Within r²SCAN, LaFe₂C₂ [I4/mmm, #139] (+4.5% (001) biaxial strain, out-of-plane dimension fixed) is found to have a density of electronic states g(E) within roughly 0.2 eV on either side of the Fermi level of 0.578 states/eV per atom, an energy relative to the unstrained structure of 57.06 meV atom⁻¹ and a mean in-plane stress (negative in compression) of 15.57 GPa.
CrCo₂Al [Fm-3m, #225] (+2% (001) biaxial strain, out-of-plane dimension fixed) was studied in PBEsol, where its density of electronic states g(E) within roughly 0.2 eV on either side of the Fermi level equals 1.028 states/eV per atom, its mean carrier speed at the Fermi energy equals 1.217 10⁵ m/s, its spin polarization P close to the Fermi level equals 98.65 %, its largest atomic spin magnetic moment equals 1.496 μB, its energy relative to the unstrained structure equals 12.77 meV atom⁻¹ and its mean in-plane stress (negative in compression) equals 8.666 GPa.
TaPt₂Cu [Pmmm, #47] was studied in r²SCAN, where its density of electronic states g(E) within roughly 0.2 eV on either side of the Fermi level equals 0.430 states/eV per atom and its mean carrier speed at the Fermi energy equals 6.353 10⁵ m/s.
BaAl4GeSi2 [P4/mmm] was studied in PBEsol, where its density of electronic states g(E) within roughly 0.2 eV on either side of the Fermi level equals 0.444 states/eV per atom.
Within HSE06, ordered In₀.₇₅Al₀.₂₅Sb₀.₅As₀.₅ [R3m, #160] is found to have a density of electronic states g(E) within roughly 0.2 eV on either side of the Fermi level of 0.020 states/eV per atom.
Within r²SCAN, Pb₂Si [P3m1, #156] is found to have a density of electronic states g(E) within roughly 0.2 eV on either side of the Fermi level of 0.188 states/eV per atom.
Within rMS-RPBEl, TiNbAl [Imm2] is found to have a density of electronic states g(E) within roughly 0.2 eV on either side of the Fermi level of 0.971 states/eV per atom and a mean carrier speed at the Fermi energy of 2.999 10⁵ m/s.
Within LDA, Pt₅Ag [P4/mmm, #123] (remark: doubtful) is found to have a density of electronic states g(E) within roughly 0.2 eV on either side of the Fermi level of 1.463 states/eV per atom.
Within LDA (VWN), W₅Au [Cmmm, #65] is found to have a density of electronic states g(E) within roughly 0.2 eV on either side of the Fermi level of 0.588 states/eV per atom.
Within LDA, LuCo2Ge2 [I4/mmm] (+3% uniaxial strain along [001], other dimensions held) is found to have a density of electronic states g(E) within roughly 0.2 eV on either side of the Fermi level of 0.546 states/eV per atom, an energy relative to the unstrained structure of 9.112 meV atom⁻¹ and a longitudinal stress in uniaxial tension (+) or compression (−) of 6.769 GPa.
Within PBEsol, Sc4PAs3 [Cmmm] (+3% uniaxial strain along [010]) is found to have a density of electronic states g(E) within roughly 0.2 eV on either side of the Fermi level of 0.135 states/eV per atom, an energy relative to the unstrained structure of 10.25 meV atom⁻¹ and a longitudinal stress in uniaxial tension (+) or compression (−) of 5.313 GPa.
Ni₅Ge [C2/m, #12] was studied in HSE06, where its density of electronic states g(E) within roughly 0.2 eV on either side of the Fermi level equals 0.300 states/eV per atom, its spin polarization P close to the Fermi level equals -12.67 % and its largest atomic spin magnetic moment equals 0.842 μB.
Y₂Ga [I4/mmm, #139] was studied in PBEsol+SOC, where its density of electronic states g(E) within roughly 0.2 eV on either side of the Fermi level equals 0.881 states/eV per atom and its mean carrier speed at the Fermi energy equals 2.781 10⁵ m/s.
Within r2SCAN+D3(BJ), V₃S₄Se₂ [P3m1, #156] (using the Sn₃S₄Se₂ cell parameters) is found to have a density of electronic states g(E) within roughly 0.2 eV on either side of the Fermi level of 0.782 states/eV per atom, a spin polarization P close to the Fermi level of 85.64 % and a largest atomic spin magnetic moment of 1.504 μB.
Within r2SCAN+D3(BJ)+SOC, TiSn2 [I4/mcm] is found to have a density of electronic states g(E) within roughly 0.2 eV on either side of the Fermi level of 0.549 states/eV per atom.
Within LDA, Y2S [P63mc] (on the lattice of Sc2S) is found to have a density of electronic states g(E) within roughly 0.2 eV on either side of the Fermi level of 0.613 states/eV per atom.